First-principles data

When a (110) film of MnCoPtGa (about 8 Å thick, with Ir for the outermost Co) is calculated with LDA, the WF is 5.06 eV.

When a PdNi₃(112̄0) slab (R3̄m, #166) (5.1 Å thin film) is calculated with HSE06, the WF is 4.18 eV.

When an Au₂Cu₂SnSb(100) slab (I4mm, #107) (4.2 Å thin film) is calculated with r²SCAN+D3(BJ)-ATM+SOC, the WF is 4.17 eV.

We ran LDA on a film, in (001) orientation, of Ni₃GeSi₂ (film thickness ca. 8 Å, Miller indices {101} referred to the underlying tetragonal lattice) and found that its WF is 4.93 eV.

We ran r²SCAN+rVV10 on a RuIr₂Co₂(0001) slab (R3̄m, #166) (10.5 Å thin film) and found that its WF is 5.60 eV.

When a Zr₄Ru(110) slab (I4/m, #87) (11.0 Å thin film) is calculated with HSEsol, the WF is 3.65 eV.

When a SrIn₅(101̄0) slab (P6/mmm, #191) (9.0 Å thin film) is calculated with r²SCAN+rVV10, the WF is 3.93 eV.

We ran HSE06 on a film, in (110) orientation, of Sr₄Mg₃Zn₂ (with a thickness of about 8 Å, orientation given in the ordered crystal's own axes) and found that its WF is 2.63 eV.

When a gallium-on-silicon substitution in a sheet of silicon(IV) sulfide (SiS₂) (11.1% Ga substitution) is calculated with GGA-PBEsol, the WF is 6.21 eV.

We ran LDA on a Ti₆Pb₂O(101̄0) slab (P3̄m1, #164) (5.1 Å thin film) and found that its WF is 4.21 eV.

When a (110) film of WMoGe4 (about 9 Å thick, with Ti for the outermost Mo) is calculated with GGA-PBEsol, the WF is 4.09 eV.

When a SrAu₃Si₂(100) slab (C2/m, #12) (14.6 Å thin film) is calculated with r²SCAN+D3(BJ)-ATM+SOC, the WF is 3.76 eV.

We ran GGA-PBEsol on a Co₃AuSn₂(101̄0) slab (P3̄m1, #164) (7.5 Å thin film) and found that its WF is 4.61 eV.

We ran optB88-vdW on the (11-20) surface of Ta2Mo2CN (P-3m1) (9.3 Å film) and found that its WF is 3.99 eV.

We ran r²SCAN on a CeFe₂P₂(100) slab (I4/mmm, #139) (5.7 Å thin film) and found that its WF is 4.02 eV.

When a film, in (100) orientation, of W₂RuNi (film thickness ca. 8 Å, Miller indices {110} referred to the underlying tetragonal lattice) is calculated with r²SCAN, the WF is 4.63 eV.

We ran PBEsol+D3(BJ) on the (001) surface of In2Al (C2/c) (6.7 Å film) and found that its WF is 4.09 eV.

We ran LDA on a hexagonal close-packed nickel(112̄0) slab (3.7 Å thin film) and found that its WF is 4.89 eV. Experimentally, Ni (Fm-3m) has a work function of 5.04 eV.

When a V₅Se₄(101) slab (I4/m, #87) (9.2 Å thin film) is calculated with r²SCAN (remark: doubtful: the cells may differ in a second way, such as a distortion that only some of them made, so their differences needn't come from the stated change), the WF is 4.33 eV.

We ran r²SCAN+SOC on the (110) surface of Rh8Cu (I4/mmm) (22.6 Å film) and found that its WF is 5.12 eV.

We ran GGA-PBEsol on the (001) surface of MoRu6Al5 (Immm) (12.7 Å film) and found that its WF is 4.75 eV.

We ran r²SCAN+rVV10 on a Mg₄ZnGa(110) slab (P4/mmm, #123) (9.2 Å thin film) and found that its WF is 3.92 eV.

When an isolated sheet of WSnS₄ (C2/m, #12) (1L nanosheet) is calculated with rev-vdW-DF2 (remark: doubtful), the WF is 6.05 eV.

We ran HISS on the (10-10) surface of LaAgAl4Ge2 (R-3m) (3.7 Å film) and found that its WF is 4.31 eV.